* tetragonal intermetallic TaV2W3 (space group P4/mmm, #123): DFT-HSE06 calculated band gap Eg 0.00 eV
* monoclinic ClH2O2Tb (010) surface (space group P2_1/m, #11), 3.6 Å film: DFT-HSE06 (remark: not the ground state; doubtful: the cells may differ in a second way, such as a distortion that only some of them made, so their differences needn't come from the stated change) calculated band gap Eg 5.74 eV
* trigonal lanthanum vanadium nitride (LaVN2) (space group P3_121, #152), (10-10) surface, 16.0 Å film: DFT-PBEsol calculated band gap Eg 0.00 eV
* tetragonal ordered SrTe0.2Se0.8 (space group I4/mmm, #139): DFT-HSE06 calculated band gap Eg 2.75 eV
* intermetallic Ce2Ru2Al, (010) slab, about 10 Å thick, with Lu for the outermost Ce: HSE12s calculated band gap Eg 0.00 eV
* rhombohedral ordered GeS0.5Se0.25Te0.25 (11-20) surface (space group R3m, #160), 3.9 Å film: DFT-r2SCAN calculated band gap Eg 1.27 eV
* K2SBr5Cl (space group I4mm): DD-r²SCANH calculated band gap Eg 2.95 eV
* hexagonal intermetallic Au5Cu (10-10) surface (space group P-62m, #189), 17.0 Å film: DFT-HSE06 calculated band gap Eg 0.00 eV
* tetragonal calcium rhodium antimonide (CaRhSb2) (space group P4/nmm, #129): HSE12 calculated band gap Eg 0.00 eV
* La2PdO2 (space group I4/mmm), (100) surface, 5.9 Å film: DFT-PBEsol calculated band gap Eg 0.00 eV
* tetragonal tin germanide (SnGe2) (space group I-4m2, #119): DFT-HSE06 calculated band gap Eg 0.00 eV
* orthorhombic intermetallic TaWMo2 (010) surface (space group Imm2, #44), 6.7 Å film: HISS calculated band gap Eg 0.00 eV
* orthorhombic CdFHO (010) surface (space group Pmn2_1, #31), 11.0 Å film: DFT-r2SCAN calculated band gap Eg 2.77 eV
* cubic indium tin bismuth antimonide (In4Sn4BiSb3) (space group P-43m, #215): DFT-PBEsol calculated band gap Eg 0.00 eV
* tetragonal ordered PdIn0.5Ga0.5 (110) surface (space group P4/mmm, #123), 4.3 Å film: DFT-PBEsol calculated band gap Eg 0.00 eV
* monoclinic gold thallium bromide (AuTlBr4) (space group C2/m, #12): DFT-r2SCAN calculated band gap Eg 0.94 eV
* tetragonal ordered Mg0.5Cd0.5Se (space group I-42d, #122): DFT-HSE06 calculated band gap Eg 2.51 eV
* Ga3Al2As5 (space group I-4m2): HSE03 calculated band gap Eg 1.67 eV; vs experimental value: Al0.40Ga0.60As (alloy, F-43m): band gap 1.92 eV (film, 296 K, band-edge photoluminescence peak energy, composition by AES)
* monoclinic hafnium tantalum selenide (HfTa2Se6) (space group C2/m, #12): HISS calculated band gap Eg 0.00 eV
* monoclinic Si (110) surface (space group C2/m, #12), 10.8 Å film, hydrogen-capped: HISS calculated band gap Eg 2.85 eV; vs experimental value: bulk Si (adamantine, Fd-3m): band gap 1.12 eV (300 K)
* tetragonal intermetallic Co3PdNi2 (101) surface (space group P4/mmm, #123), 4.9 Å film: DFT-PBEsol calculated band gap Eg 0.00 eV
* cubic intermetallic ScRhCoIn (110) surface (space group F-43m, #216), 11.0 Å film: DFT-HSE06 calculated band gap Eg 0.00 eV
* tetragonal intermetallic AgCu2Al2 (101) surface (space group P4/mbm, #127), 10.3 Å film: DFT-HSE06 calculated band gap Eg 0.00 eV
* Sc4AgIn2Ga (space group R-3m), (10-10) surface, 7.0 Å film: optPBE-vdW calculated band gap Eg 0.00 eV